DFT results

1. gaseous COI2, name: diiodooxocarbon: B2GP-PLYP-D3(BJ)//ωB97X-D3(BJ) ionisation energy (vertical) 9.58 eV, IP_ad 9.47 eV
2. cyclo[C(CCH3)CCHCHCH]* -> cyclo[C(CCH2)CCHCHCH]* + H* on Si-terminated NiSi2(111): r2SCAN+rVV10//rev-vdW-DF2 (remark: not checked against measurements) reaction energy for separately adsorbed reactants and products 0.45 eV
3. polar orthorhombic (Pca21) HfO2 with Sc on 3.12% of the cation sites and Ta on 3.12% of the cation sites, zero stress, one Hf30ScTaO64 SQS supercell, best unconstrained minimum-energy path found for switching 32 f.u.: HSE06 on r2SCAN+rVV10 geometries computed bandgap energy (at the transition state) 5.45 eV
4. formation of SiH3* and HF* from SiH4* and F* on the Si-terminated (021) surface of C49-TiSi2 (lattice constants a < c < b): RPBE//rev-vdW-DF2 (remark: not checked against measurements) reaction energy for separately adsorbed reactants and products 0.18 eV
5. perovskite-structured TbScO3, Pnma, stress-free, axes apc ≤ bpc ≤ cpc: LDA (remark: the same calculation in PBEsol on the r2SCAN+rVV10 structure missed its lab check) aa component of the electronic dielectric tensor 4.65, clamped-ion permittivity along the b axis 4.93, ε∞ along c 4.93
6. Si(100)-(2×1), with one Cl on each dimer atom, etch step (*Ge)2SiCl2 + Cl(g) → (*Ge)SiCl3 + *Ge• (Cl• breaking the Si-Ge back bond, from the Si side; once the site has reacted with 1 Cl2; Ge in place of two of the site's Si neighbours), 1.18 nm² cell: r2SCAN+rVV10 (remark: includes the strain of a crowded layer; the path was followed in a higher electronic state; without the halogen atom's spin-orbit coupling) difference in zero-point vibrational energy between the product and the separated reactants 0.05 eV
7. bulk LaCl3 (P63/m), etch reaction LaCl3(s) + 2 PMe3(g) → LaCl3(PMe3)2(g): RPBE//r2SCAN+rVV10 (remark: only r2SCAN+rVV10 has a lab check's verdict) overall reaction energy per atom removed 0.10 eV
8. an O vacancy near the interface of amorphous ZrO2 on amorphous Al2O3, 4.2 Å into the amorphous Al2O3 from interface 2, at a site bonded to 3 Al: HSE06 (remark: one site in one model; a metastable level; this method missed its lab check; includes rebonding) vertical defect level above the valence band edge of amorphous ZrO2, charge state +1 to 0 5.13 eV, E_rel (q: +1 → 0, after the vertical transition) 1.74 eV, vertical defect level above the valence band edge of amorphous ZrO2, charge state 0 to +1 1.34 eV, E_rel (q: 0 → +1, after the vertical transition) 2.05 eV, 1D configuration coordinate offset ΔQ, charge states +1/0 8.8 amu^½ Å
9. the gas-phase dissociation Mo(NtBu)(NH2)2⁺ → Mo(NH2)2 + NtBu⁺ (rearranged): ωB97M-V//ωB97X-D3(BJ) (remark: not checked against measurements) E_diss at 0 K 4.29 eV
10. the gas-phase reaction InH2(nPr) → InH + C3H8: transition-state theory on PBE0-D3(BJ) (remark: not checked against measurements) log10 of the high-pressure-limit unimolecular rate constant k∞ in s⁻¹ at 200 °C -9.7, log10 of the high-pressure-limit unimolecular rate constant k∞ in s⁻¹ at 300 °C -5.7, log10 of the high-pressure-limit unimolecular rate constant k∞ in s⁻¹ at 400 °C -2.9
11. amorphous mixed oxide of indium, gallium and zinc in the atomic proportions 4:2:3, O atom (neighbours In at 2.09 Å (which has 5 O), In at 2.12 Å (5 O), In at 2.20 Å (6 O); H at 2.30 Å; 2.3 Å from the defect) at interstitial H (charge -1; as H on metal; nearest metals Zn at 1.6 Å, In at 1.9 Å, In at 2.4 Å, In at 3.1 Å and In at 3.2 Å): LAK on r2SCAN geometries (remark: such values missed their lab check; a learned potential made the glass; usually not the lowest form at this charge; includes a lasting rearrangement of the glass) ¹⁷O NMR quadrupolar coupling parameter C_Q 5.01 MHz, EFG asymmetry parameter η 0.45
12. Al(CH3O)I2 on Al-terminated Al3Ta(110): r2SCAN+rVV10//rev-vdW-DF2 (remark: the same calculation in rev-vdW-DF2 missed its lab check on binding energies) harmonic ΔG_ads at 200 °C, 10 Pa -1.79 eV, harmonic ΔG_ads at 300 °C, 10 Pa -1.50 eV, harmonic ΔG_ads at 400 °C, 10 Pa -1.21 eV
13. gas-phase dissociative electron attachment e⁻ + Hf(NMe2)2(OEt) → Hf(NMe2)(OEt)⁻ + NMe2: PBE0-D3(BJ)//ωB97X-D3(BJ) (remark: not checked against measurements) thermochemical reaction threshold ΔE(0 K) 3.57 eV
14. [Al(H2O)6]3+ + C6H8N3O2- = [Al(C6H8N3O2)(H2O)3]2+ + 3 H2O (aqueous), ligand, in any protonation state: L-histidinate: PBE0-D3(BJ)/SMD//B3LYP-D4 with 12 explicit outer waters (remark: the same calculation in ωB97M-V/SMD missed its lab check; the method's mean absolute error on like measurements is 2.2 log units) base-10 logarithm of the binding constant K at 25 °C 10.5
15. single gas-phase pair of neutral Pd and Lu atoms, pair energy minus the sum of the isolated-atom energies, lowest state found: scalar-relativistic MP2 (remark: not checked against measurements) interatomic potential energy U(r) at r = 0.45 Å 5142.0 eV, interatomic potential energy U(r) at r = 0.9 Å 364.4 eV, interatomic potential energy U(r) at r = 1 Å 216.8 eV, interatomic potential energy U(r) at r = 1.1 Å 131.0 eV, interatomic potential energy U(r) at r = 1.2 Å 79.68 eV, interatomic potential energy U(r) at r = 1.3 Å 48.11 eV
16. process e⁻ + NbO(NH2)2 → NbO(NH2) + NH2⁻ (dissociative attachment, gas phase): PBE0-D3(BJ)//ωB97X-D3(BJ) (remark: not checked against measurements) thermochemical reaction threshold ΔE(0 K) 3.88 eV
17. gas-phase reaction NbOCl3 → NbOCl2 + Cl: a collision-limit estimate on r2SCAN-D4//PBE0-D3(BJ) with Lindemann falloff (remark: not checked against measurements) common logarithm of an upper bound to k in s⁻¹ at 300 °C, N2 bath gas at 100 Pa -24.1
18. gaseous CHCl=CHCl, name: (Z)-1,2-dichloroethylene: B2GP-PLYP-D3(BJ)//ωB97X-D3(BJ) (remark: the ion is twisted about the double bond) IP_ad 9.41 eV
19. substitutional Ir atom in the top layer of W(110): BEEF-vdW on rescaled rev-vdW-DF2 geometries (remark: the same calculation in rev-vdW-DF2 missed its lab check on pure metals) Ir_W defect formation energy with chemical potentials from solid Ir and solid W -0.63 eV, E_seg (vs. equivalent site 4.4 Å deep, negative when this site is preferred) -1.36 eV
20. gas-phase reaction ZnCl(Me-amd) → ZnCl + Me-amd, Me-amd: N,N'-dimethylacetamidinato: ωB97M-V//PBE0-D3(BJ) (remark: not checked against measurements; unsure, as CCSD(T) disagrees) bond dissociation enthalpy, ΔH_298 358.1 kJ mol⁻¹, ΔG (298 K, 1 bar) 309 kJ mol⁻¹, ΔG (500 K, 1 bar) 274 kJ mol⁻¹, ΔG (700 K, 1 bar) 239 kJ mol⁻¹
21. post-reactive complex for RhCl(CO)2 + AlH3 → RhH(CO)2 + AlH2Cl (ligand exchange, gas phase), 2S+1 = 1: ωB97X-D3(BJ) entropy relative to the separated reactants at 298 K and 1 bar -150.0 J/(mol K), r(Rh–Al) for the extra bond linking the two reactants 2.47 angstrom, MBO of the extra Rh–Al bond between the two reactants 0.48, r(Rh–H) for the extra bond linking the two reactants 1.69 angstrom, MBO of the extra Rh–H bond between the two reactants 0.46, sum of Hirshfeld atomic charges Σq over the fragment from reactant 1 -0.04 e
22. imidazole adsorbed on amorphous SiO2 with 2.1 OSiMe3 and 2.1 OH per nm², molecularly adsorbed at 0.69 per nm²: rev-vdW-DF2//r2SCAN+rVV10 (remark: not checked against measurements; distant slab atoms move, so it may depend on the cell's size; one small patch, and a learned potential made the glass; the surface is metastable, as it has a lower form) adsorption energy E_ads (negative = exothermic) -0.77 eV
23. the reaction cyclo[CCCH2CH2CHCCH2CH]* → CCH2CH2CHCCH2CHC* on Ir(211): r2SCAN+rVV10//rev-vdW-DF2 (remark: the same calculation in rev-vdW-DF2 missed its lab check) reaction barrier measured from the adsorbed reactant 0.89 eV
24. AlF3 adsorbed on Mo(111): RPBE//rev-vdW-DF2 (remark: the same calculation in rev-vdW-DF2 missed its lab check) E_ads (negative if bound) -2.52 eV, formation energy referenced to solid Al and gas-phase HF and H2 -6.03 eV
25. Ir4Si5 (P21/m, no. 11), r2SCAN-optimized geometry with lattice parameters b < a < c: PBEsol + Boltzmann transport with a constant relaxation time (remark: the same calculation in r2SCAN missed its lab check on Hall coefficients for a constant mean free path; so anisotropic that a polycrystal's value can lie far from the mean) ordinary Hall coefficient R0 in the weak-field limit at 295 K, averaged over directions (negative for electron-like carriers) -5.69 ×10⁻¹⁰ m³/C
26. SiH2Cl2 on clean Ti(0001), coverage 0.84 per nm², reacted: split into SiH (on Ti), H (on Ti) and 2 × Cl (on Ti), 1 Si-H and 2 Si-Cl bonds opened: r2SCAN+rVV10 (remark: the slab's magnetism is unchecked; the slab's magnetism is probably much exaggerated) nonlocal vdW term of the adsorption energy -0.44 eV
27. wurtzite GaN (P63mc), Ag on Ga's site, net spin 2 μB at charge 0 and 1 μB at charge -1: HISS (remark: this method missed its lab check) acceptor ionization energy (0/-) 1.47 eV, acceptor level (0/-) below Ec 2.58 eV
28. a-HfO2 between two TiN(001) contacts (5.2 extra O/nm²), interstitial F (2.5 Å into the amorphous HfO2 from the electrode's outer plane; nearest its centre are F at 0.0 Å, Hf at 2.1 Å and Hf at 2.1 Å) in a stack: PBEsol on r2SCAN geometries (remark: atoms' shifts narrowly missed their lab check; one small model of the interface; the stack has a lower, rebuilt form; includes a wider rearrangement of the stack; atoms move off their sites) initial-state Ti 2p binding energy shift due to the defect, for a single atom 3.2 Å from the defect centre 0.12 eV, initial-state O 1s binding energy shift due to the defect, for a single atom 3.4 Å from the defect centre -0.04 eV, defect-induced initial-state O 1s binding-energy shift averaged over 2 atoms 3.5 Å from the defect center -0.01 eV
29. polar orthorhombic (Pca21) ZrO2 with Sc on 6.25% of the cation sites and compensating vacancies on 1.56% of the O sites, ε = 0% (biaxial), (001) film, Zr30Sc2O63 SQS supercell, uniform P reversal along the tetragonal-mediated path: LDA (remark: not checked against measurements) ΔEsw (switching barrier) 28.2 meV per formula unit, energy difference between the reversed and initial states at fixed dopant positions 3.9 meV per formula unit, Ps = ΔP/2 along the c axis 52.0 μC cm⁻²
30. hydroxylated anatase TiO2(001) slab with 4.7 terminally bound OH per nm² of surface, surface O atom (bonded to Ti, and to Mo of the adsorbate; 0.3 Å above the adsorbate-free surface's top heavy atom) beside the adsorbed product of the step O-H* + MoO2Cl2 → O-MoO2Cl* + HCl, surface coverage 0.78 nm⁻²: r2SCAN+rVV10 (remark: the real surface's full reconstruction is left out; the product may have lower forms) bond length d(O-Ti) 1.93 angstrom, O–Mo(ads) bond length 1.82 angstrom
31. Mg3Hg (R32), r2SCAN structure: LAK a-axis ρ₀λ figure of merit in the constant-mean-free-path approximation 17.0 ×10⁻¹⁶ Ω m², product of bulk resistivity and electron mean free path for current along c, with constant mean free path 18.8 ×10⁻¹⁶ Ω m², ρ0λ from the directionally averaged conductivity in the constant-mean-free-path approximation 17.6 ×10⁻¹⁶ Ω m²
32. noncentrosymmetric orthorhombic Pca2₁ polymorph of ZrO2, (001) film, -1% biaxial strain, single domain, axis 1 = long axis, axis 3 ∥ P (fluorite reference): r²SCAN (remark: not checked against measurements) out-of-plane d33,f of a substrate-clamped film -2.87 pm/V